Calculated properties

formula; case; method; remark; log10 of the equilibrium fractional coverage by the intact molecule, ignoring reactions (250 °C)
dried a-SiO2 with strained, exposed Si sites and 1.4 free OH/nm²; SnCl4 adsorbed, 1.45 nm² supercell, gas pressure 10 Pa; transition-state theory on HSE06-D3(BJ)//r²SCAN+rVV10; "not checked against measurements; one patch of a glass that a learned potential made; the slab has a lower form"; -4.6
amorphous Si3N4 with 4.3 NH2 and 4.3 NH per nm²; "tetrakis(dimethylamido)hafnium adsorbed on a full inhibitor layer of 1,2,4-triazole (bound by triazole + NH2* → C2H2N3* + NH3; 3.4 per nm²), 1.16 nm² cell, gas at 10 Pa"; transition-state theory on rev-vdW-DF2//r²SCAN+rVV10; "not checked against measurements; one patch of a glass that a learned potential made; the slab has a lower form; with estimated vibrations"; -10.3
bare Ru(0001); "methoxo(methyl)bis(methylcyclopentadienyl)hafnium adsorbed on a full inhibitor layer of 3-hexyne (bound by hexyne → C6H9* + ½ H2; 3.2 per nm²), less one molecule per cell,, 1.57 nm² cell, gas at 10 Pa"; transition-state theory on r²SCAN+rVV10; "not checked against measurements; with estimated vibrations"; -9.1
W(110) (clean surface); "tricarbonyl(trimethylenemethane)ruthenium adsorbed on a full inhibitor layer of acetic acid (bound by AcOH → C2H3O2* + ½ H2; 7.4 per nm²), less one molecule per cell,, 1.48 nm² supercell, gas pressure 10 Pa"; transition-state theory on r²SCAN+rVV10; "not checked against measurements; with estimated vibrations"; -11.2
non-crystalline HfO2 with 6.7 surface OH groups per square nanometer; "(cyclopentadienyl)tris(dimethylamido)hafnium adsorbed on a full inhibitor layer of hexanethiol (bound by HexSH + OH* → C6H13S* + H2O; 4.2 per nm²), 1.19 nm² supercell, gas pressure 10 Pa"; transition-state theory on optB88-vdW//r²SCAN+rVV10; "not checked against measurements; one patch of a glass that a learned potential made; with estimated vibrations"; -6.8